{"compound": "TmAcNpO6", "space_group": "P-31c", "method": "r2SCAN", "electron effective mass [m_e]": 32.00}